compound; system; theory; remark; minimum He ion energy to give the threshold recoil [eV]; minimum Ne ion energy to give the threshold recoil [eV]; minimum Ar ion energy to give the threshold recoil [eV]; minimum Kr ion energy to give the threshold recoil [eV]; minimum Xe ion energy to give the threshold recoil [eV]; minimum electron energy to give the threshold recoil [keV]
β-Si3N4(0001) surface with 6.0 NH2/nm² and 6.0 NH/nm²; recoil ejection of H from the surface, PKA: outermost H with 1 H–N bond to the surface, direction: outward normal, cell: 1.50 nm², temperature: 0 K; r²SCAN molecular dynamics; "not checked against measurements; from the kinematics of one elastic head-on hit from behind, so not a sputtering threshold"; 7.97; 28.3; 53.4; 109; 169; 2.35